| crystal | method | remark | ZPE-uncorrected reaction energy (electronic energies only) [eV] | Gibbs free energy of reaction at 200 °C and 1 bar partial pressure of each gas [eV] | Gibbs free energy of reaction at 300 °C and 1 bar partial pressure of each gas [eV] | Gibbs free energy of reaction at 400 °C and 1 bar partial pressure of each gas [eV] |
|---|---|---|---|---|---|---|
| reaction 3 Hf(N(CH3)2)3Cp(g) + 4 (CH3)2NNH2(g) → Hf3N4(s) + 3 CpH(g) + 3 HN(CH3)2(g) + CH3NCH2(g) + 9/2 C2H4(g) + 9 HCN(g) + 15 H2(g) | optB88-vdW//rev-vdW-DF2 | this method missed its lab check, putting depositions too far uphill | 15.95 | -7.48 | -11.44 | -15.41 |